Computed values

diffusion of the pair of substitutional Ti and a vacancy on Al sites along the Σ3 (112)[1-10] symmetric tilt grain boundary in L12 Al3Sc | r²SCAN (remark: not checked against measurements; not relaxed in its magnetic state) | segregation energy referenced to the identical defect in bulk Al$_{3}$Sc (negative values favor segregation) -1.46 eV